Calculated properties

Calculations on the H(Se) defect in As2Se3 [C2/m, no. 12] (on the 4i site with 3 As neighbours at a mean 2.64 Å, in the growth that favours it most, with chemical potentials relative to the elements of -0.71 eV for H and -0.2 eV for Se) with r²SCAN+rVV10 with HSE06 band edges (remark: not checked against measurements) yield a charge-state +1 formation energy (E_F at the VB maximum) of 0.83 eV, a charge-state -1 formation energy (E_F at the VB maximum) of 2.01 eV and a defect formation energy with E_F halfway between the VBM and CBM of 1.36 eV.
Calculations on a Ti atom (bonded to 1 H at 1.85 Å and 5 N at 2.01 to 2.18 Å; bonded to the added H; in the electrode's outer plane) at interstitial H (1.7 Å into the monoclinic HfO2(010) from the electrode's outer plane) in a stack of monoclinic HfO2(010) between TiN(001) electrodes with LAK ΔSCF on r²SCAN geometries (remark: atoms' shifts narrowly missed their lab check; one small model of the interface; the stack has a lower, rebuilt form; includes a wider rearrangement of the stack; atoms move off their sites) yield a Ti 2p3/2 XPS peak position in binding energy (E_F = 0, calibrated to one measured peak) of 454.75 eV and a Ti 2p binding energy shift with respect to the average peak position within the electrode without the defect of -0.22 eV.